Calculated properties

With ωB97M-V//r2SCAN+rVV10, we obtain for tBuCOOH adsorbed on amorphous SiO2 with 4.1 Si-CH3 per nm² (molecularly adsorbed at 0.69 per nm²) (remark: not checked against measurements; one small patch, and a learned potential made the glass; at best metastable, as a reacted form is lower in r2SCAN+rVV10) an adsorption energy (negative if bound) of -0.62 eV.
Calculations on SiI$_4$ on Si(100)-(2×1) bearing an OH–H pair on every dimer in the same-side (non-alternating) arrangement along the row (molecularly adsorbed at 0.85 per nm²) with ωB97M-V//r2SCAN+rVV10 (remark: not checked against measurements) yield an adsorption energy (negative if bound) of -0.72 eV.
With rev-vdW-DF2//r2SCAN+rVV10, we obtain for AlH3(NMe3) adsorbed on hydroxylated α-Al2O3(0001), with 15.3 bridging OH per nm² (molecularly adsorbed at 0.73 per nm²) (remark: not checked against measurements) an adsorption energy (negative if bound) of -1.06 eV.
With RPBE-D3//r2SCAN+rVV10, we obtain for GaCl$_3$ on fluorinated m-HfO$_2$($\bar{1}$11), surface F density 18.3 × 10¹⁴ cm⁻² (molecularly adsorbed at 0.76 per nm²) (remark: not checked against measurements; counts from the monomer, though the vapour can be largely dimers; the surface is metastable, as it has a lower form; a bond of the surface opens) an adsorption energy (negative if bound) of -0.46 eV.
With r2SCAN+rVV10//rev-vdW-DF2, we obtain for MoH2Cp2 adsorbed on Mo(110) precovered with 1.7 (Cp) per nm² (1.75 nm² surface supercell) (remark: the same calculation in rev-vdW-DF2 missed its lab check on clean surfaces) an adsorption energy (negative if bound) of -4.60 eV.
With r2SCAN+rVV10//rev-vdW-DF2, we obtain for CH$_3$OH* on Ru(10$\bar{1}$1) (remark: the same calculation in rev-vdW-DF2 missed its lab check) an adsorption energy (negative if bound) of -0.97 eV and a formation energy (against CH4(g), H2O(g) and H2(g)) of 0.31 eV.